ordered Mg2Sn0.5Si0.5 (space group R-3m) / r²SCAN / NN Mg–Si separation: 2.75 Å / NN Mg–Sn separation: 2.87 Å